| Crystal | System | Theory | Remark | Transition-state energy relative to that on the clean surface, both referenced to the gas phase [eV] |
|---|---|---|---|---|
| reaction Mo((CH3)3CN)2(N(CH3)2)2* → Mo((CH3)3CN)2(CH3NCH2)(N(CH3)2)* + H* on Si-terminated tetragonal MoSi2(112) precovered with 4.8 CH3 per nm² | 1.65 nm² surface supercell | RPBE//rev-vdW-DF2 | the barrier may be too high, as the path starts above the reactants' lowest state; the surface itself rearranges; the layer rearranges into a higher form than its reference, and a lower one may exist; it binds differently on the clean surface | 1.15 |
| Si3H8* dissociation to SiH3SiH2SiH2* + H* on the (112) face of Si-terminated tetragonal WSi2 carrying 9.6 CO per nm² | 1.24 nm² surface supercell | r2SCAN+rVV10//rev-vdW-DF2 | the same calculation in rev-vdW-DF2 missed its lab check on clean surfaces' barriers; the layer has a lower arrangement that the search missed; the surface itself rearranges; counts from the reactant's rearranged layer; the top may be too high, as its layer is in a higher form than the reactant's; the search may have missed a lower arrangement of the layer; may include a further rebuilding of the surface; the layer is metastable; only an estimate, as no saddle converged; it binds differently on the clean surface; the top lies below the separated reactants or products | 1.06 |
| formation of CH2* and O* from HCHO* on the Mo(110) slab with Cp preadsorbed at a surface density of 2.3 nm⁻² | 1.75 nm² surface supercell | r2SCAN+rVV10//rev-vdW-DF2 | the same calculation in rev-vdW-DF2 missed its lab check on clean surfaces' barriers; the clean surface's cell may differ in width | 0.10 |
| the reaction SiH3CH3* → SiH2CH3* + H* on Si-terminated Mo3Si(110) precovered with 17.7 Si per nm² | 1.35 nm² cell | rev-vdW-DF2 | this method missed its lab check on clean surfaces' barriers; the search may have missed a lower arrangement of the layer; it binds differently on the clean surface | 1.42 |
| the reaction Si3H8* → SiH3SiHSiH3* + H* on Si-terminated MnP-type RhSi(011) (axes b < a < c) precovered with 12.6 Si per nm² | 1.58 nm² cell | optB88-vdW//rev-vdW-DF2 | the same calculation in rev-vdW-DF2 missed its lab check on clean surfaces' barriers; the search may have missed a lower arrangement of the layer; the clean surface was searched harder than the layer; it binds differently on the clean surface | -0.11 |
| the reaction Ir(C2H4)2(Cp)* → Ir(C2H4)2* + (Cp)* on Ir(111) precovered with 5.6 NH per nm² | 1.61 nm² cell | RPBE//rev-vdW-DF2 | counts from the reactant's rearranged layer; the search may have missed a lower arrangement of the layer; a lower path, on which other bonds change too, may exist; the clean surface's value is doubtful; the saddle is mainly another motion than the bond's breaking; it binds differently on the clean surface | 1.54 |
| reaction Ni(CO)4* → Ni(CO)3* + CO* on Al/Ni-terminated NiAl(110) precovered with 10.7 H per nm² | 0.94 nm² surface supercell | optB88-vdW//rev-vdW-DF2 | the same calculation in rev-vdW-DF2 missed its lab check on clean surfaces' barriers; the saddle has no imaginary mode on a rigid slab; the layer rearranges into a higher form than its reference, and a lower one may exist; the clean surface was searched harder than the layer; the clean surface's value is doubtful | 1.26 |
| RhH(PF3)4* dissociation into RhH(PF3)3* and PF3* on H-precovered Rh(111) (7.6 H/nm²) | 1.57 nm² surface supercell | rev-vdW-DF2 | this method missed its lab check on clean surfaces' barriers; it binds differently on the clean surface; the clean surface's value is doubtful | -0.26 |
| reaction Ni(CH2CHCH2)(Cp)* → Ni(CH2CHCH)(Cp)* + H* on Ni/Si-terminated NiSi(111) precovered with 7.8 Ni per nm² | 1.16 nm² surface supercell | r2SCAN+rVV10//rev-vdW-DF2 | the same calculation in rev-vdW-DF2 missed its lab check on clean surfaces' barriers; the barrier may be far too high, as the path may not begin at the reactant's lowest pose; the clean surface was searched harder than the layer; it binds differently on the clean surface | -2.28 |
| the reaction CH3CH2OH* → CH2CH2OH* + H* on Ru(0001) precovered with 1.3 cod per nm² | 1.59 nm² cell, cod: 1,5-cyclooctadiene | RPBE//rev-vdW-DF2 | it binds differently on the clean surface; the clean surface's cell may differ in width | 0.27 |
| splitting of surface-bound SiCl4 into surface-bound SiCl3 and Cl on the Co/Si-terminated (100) face of CoSi already carrying 3.4 CH2CHCH2 adsorbates per square nanometer | 1.17 nm² surface supercell | r2SCAN+rVV10//rev-vdW-DF2 | the same calculation in rev-vdW-DF2 missed its lab check on clean surfaces' barriers; the energy of spin polarization is rev-vdW-DF2's; the layer rearranges into a higher form than its reference, and a lower one may exist; the slab's lower magnetic state isn't used; it binds differently on the clean surface | 0.86 |
| the reaction SiH2I2* → SiHI2* + H* on Ru/Si-terminated CsCl-type RuSi(110) precovered with 2.1 tmm per nm² | 0.97 nm² cell, tmm: trimethylenemethane | r2SCAN+rVV10//rev-vdW-DF2 | the same calculation in rev-vdW-DF2 missed its lab check on clean surfaces' barriers; the surface itself rearranges; the layer rearranges into a higher form than its reference, and a lower one may exist; the barrier may be too low, as DFT didn't follow the whole path; the clean surface's value is doubtful | 0.47 |